Simulation summary

Crystal & System & Theory & Remark & ¹⁷⁷Hf principal hyperfine coupling constant (smallest in magnitude) [MHz] & ¹⁷⁷Hf principal hyperfine coupling constant (middle by magnitude) [MHz] & ¹⁷⁷Hf A-tensor eigenvalue of largest magnitude [MHz] \\
\hline
m-HfO$_2$ & fluorine–vacancy complex (F$_{O}$–Va$_{O}$), charge 0, spin 1/2, on the O site with 4 Hf at a mean 2.20 Å and the O site with 3 Hf at a mean 2.08 Å, about C1 symmetry, nucleus: Hf with 7 O at 2.04 to 2.27 Å, 3.57 Å from the atom with the most spin & HSE06 hybrid DFT & hardly checked against measurements for such a metal; the orbital term is left out, and may be large; the isotropic part lacks core polarization & 8.44 & 9.33 & 9.55 \\